First-principles data

Q: What does r2SCAN+rVV10 give for a 2-atom Ta cluster on bare β-Si3N4(0001) (lowest heaped or upright form) (remark: an atom lies within the surface; the surface is metastable, as it has a lower form)?
A: The shortest Ta-Ta distance within the cluster is 2.37 Å, the shortest distance to a surface N atom is 2.34 Å, the net Bader charge on the cluster is 2.95 e, the net Hirshfeld spin moment on the cluster is 1.3 μB and the adhesion energy against the free cluster frozen in this shape (positive if bound) is 11.07 eV.